DFT results

| crystal | symmetry | theory | remark | energy relative to the composition-weighted average of Zr2SSe3 and Zr2TeSe3 in their Pmn21 forms [meV atom⁻¹] |
|---|---|---|---|---|
| ordered ZrTe0.25S0.25Se1.5 | Pm | r2SCAN0 | doubtful: it includes the strain energy of another functional's geometry | 2.893 |